Computed values

When Ag$_{4}$CuAuV$_{2}$Te$_{8}$ (I-4m2) is calculated with PET-OMat-S (machine-learned potential), the average volume per atom is 32 A^3/atom.

We ran GGA-PBEsol on ordered Mo$_{1.5}$W$_{1.5}$Al$_{4}$ (Amm2) and found that its average volume per atom is 15 A^3/atom.

When LuCuCoP$_{2}$ (F222) is calculated with r²SCAN, the average volume per atom is 14 A^3/atom.

When Pt$_{5}$Ag (Pm) is calculated with GGA-PBEsol, the average volume per atom is 15 A^3/atom.